Calculated properties

B3LYP-D4/C-PCM with no outer waters run on monoanion [Pb(C6H4O2)(OH)]⁻ in water solution, distorted trigonal pyramidal, singlet, ligand bound by 2 phenolic O; ligand, in any protonation state: catecholate finished: bond length from Pb to the ligand's phenolic O = 2.306 Å, bond length from Pb to hydroxide = 2.273 Å